## gas-phase reaction LaCl2(OtBu) → LaCl2 + OtBu
PBE0-D3(BJ) results
La-O distance to the leaving ligand in the reactant: 2.069 Å
total Wiberg-Mayer bond order to the leaving ligand: 1.19
relaxed force constant of the bond that breaks: 281 N/m
Bader charge on the leaving ligand in the reactant: -0.64 e
electronic dissociation energy to unrelaxed fragments: 499 kJ/mol